Simulation summary

AgBS2 (Cc), at 4 GPa / DFT-PBEsol / calculated smallest direct gap 0.965 eV
tetragonal Ga5P4As (I-4m2) / DFT-PBEsol / transverse wave speed c_T in a polycrystalline solid 3.398 km/s / θ_D^el 409.6 K